Formula  System  Functional  Remark  Result
bare cubic TaN(100), distorted  reaction [C2H3O2]* + HfCl4 → Cl* + [C2H3O2]HfCl3* at a full inhibitor layer of acetic acid (bound by AcOH → C2H3O2* + ½ H2; 5.2 per nm²), 1.54 nm² cell  r2SCAN+rVV10  not checked against measurements; in the adsorbed product the ligand only bridges to the surface; the ideal slab's distortion is peculiar to this cell  ΔE$_{rxn}$ (separated reactants → adsorbed products) -1.02 eV
clean tungsten (110) surface  reaction CH3S* + H2O → MeSH + OH* at a full inhibitor layer of methanethiol (bound by MeSH → CH3S* + ½ H2; 8.1 per nm²), 1.48 nm² cell  r2SCAN+rVV10  this method missed its lab check on layers' densities and losses; other bonds change too; the gaseous product is hardly bound there  ΔE$_{rxn}$ (separated reactants → adsorbed products) 1.04 eV
amorphous SiO$_2$ with a surface F density of 4.1 nm⁻²  reaction Mo(PhEt)2 → Mo(PhEt)* + PhEt (Mo(PhEt)2 = bis(ethylbenzene)molybdenum), 1.45 nm² cell  rev-vdW-DF2//r2SCAN+rVV10  not checked against measurements; a structure isn't fully relaxed; one patch of a glass that a learned potential made; the slab has a lower form  ΔE$_r$ for non-interacting reactants going to non-interacting products 3.14 eV; reaction energy from the separated reactants to the separated products, with the surface annealed 2.68 eV
amorphous MoO3 with 4.1 OH per nm² (a model of molybdenum's native oxide)  reaction C5H5N* + H2O → C5H5NO + 2 H* at a full inhibitor layer of pyridine (bound by pyridine → C5H4N* + H*; 2.0 per nm²), 1.46 nm² cell  rev-vdW-DF2//r2SCAN+rVV10  r2SCAN+rVV10 missed its lab check on layers' densities and losses; one patch of a glass that a learned potential made  reaction energy from the separated reactants to the separated products, with the surface annealed 0.66 eV
amorphous HfO$_2$ surface with an OH density of 6.7 nm⁻²  reaction O-H* + Mo(NMe2)4 → O-Mo(NMe2)3* + HNMe2 (Mo(NMe2)4 = tetrakis(dimethylamido)molybdenum), 1.19 nm² cell  rev-vdW-DF2//r2SCAN+rVV10  not checked against measurements; one patch of a glass that a learned potential made  ΔE$_r$ for non-interacting reactants going to non-interacting products -0.79 eV
clean rhodium (111) surface  reaction [C6H6N]* + HfCl4 → Cl* + [C6H6N]HfCl3 at a full inhibitor layer of aniline (bound by aniline → C6H6N* + ½ H2; 3.0 per nm²), 0.99 nm² cell  optB88-vdW//r2SCAN+rVV10  not checked against measurements; its electronic state is in doubt; r2SCAN+rVV10's magnetism here may be an artefact  ΔE$_{rxn}$ (separated reactants → adsorbed products) -1.56 eV
w-CoO(0001) with a bridging OH density of 5.7 × 10¹⁴ cm⁻² (Co native oxide model)  reaction Mo(C6H6)2 → C12H11Mo* + H* (by C-H scission), 1.40 nm² cell  r2SCAN+rVV10  not checked against measurements; a structure isn't fully relaxed  ΔE$_{rxn}$ (separated reactants → adsorbed products) 0.73 eV
Cu2O(100) with 5.6 bridging OH per nm² (a model of copper's native oxide), carrying the product of Mo(cht)(CO)3 → Mo(cht)(CO)2* + CO  reaction Mo(cht)(CO)2* + H2 → Mo(cht)(CO)(H2)* + CO, 1.43 nm² cell  r2SCAN+rVV10  not checked against measurements  ΔE$_{rxn}$ (separated reactants → adsorbed products) 0.83 eV; ΔE$_r$ for non-interacting reactants going to non-interacting products 1.47 eV; energy required to desorb the gaseous product 0.64 eV
amorphous Al$_2$O$_3$ surface with an OH density of 7.2 nm⁻²  reaction GeCl4 → GeCl3* + Cl* (with one of the surface's OH pulled off it and onto the Ge, so that the unit has no bond to the surface), 1.11 nm² cell  ωB97M-V//r2SCAN+rVV10  not checked against measurements; a product has no bond to the surface, and might desorb; one patch of a glass that a learned potential made; the slab has a lower form  ΔE$_{rxn}$ (separated reactants → adsorbed products) -1.09 eV
(OH + H)/Si(100)-(2×1) (1 OH and 1 H per dimer, all OH on the same side of the row)  reaction O-H* + Hf(NMe2)4 → O-Hf(NMe2)3* + HNMe2 (Hf(NMe2)4 = tetrakis(dimethylamido)hafnium) at a full inhibitor layer of (dimethylamino)trimethylsilane (bound by SiMe3(NMe2) + H* → SiC3H9* + C2H7N; 3.4 per nm²), less one molecule per cell,, 1.18 nm² cell  HSE06-D3(BJ)//r2SCAN+rVV10  not checked against measurements  ΔE$_{rxn}$ (separated reactants → adsorbed products) -1.48 eV; ΔE$_r$ for non-interacting reactants going to non-interacting products -1.58 eV
hydroxylated rutile SnO$_2$(110), with 4.7 terminal OH and 4.7 bridging OH per nm²  reaction O-H* + Ru(dmbd)(CO)3 → O-Ru(CO)3(dmbd·H)* (Ru(dmbd)(CO)3 = tricarbonyl(2,3-dimethylbutadiene)ruthenium), 1.29 nm² cell  rev-vdW-DF2//r2SCAN+rVV10  not checked against measurements; other bonds change too; sensitive to the slab's thickness  ΔE$_{rxn}$ (separated reactants → adsorbed products) -0.19 eV
hydroxylated monoclinic ZrO2(-111), with 4.5 bridging OH per nm²  reaction C2H5O* + H2O → EtOH + OH* at a full inhibitor layer of ethanol (bound by EtOH + OH* → C2H5O* + H2O; 4.5 per nm²), 1.33 nm² cell  HSE06-D3(BJ)//r2SCAN+rVV10  r2SCAN+rVV10 missed its lab check on layers' densities and losses  ΔE$_{rxn}$ (separated reactants → adsorbed products) -0.39 eV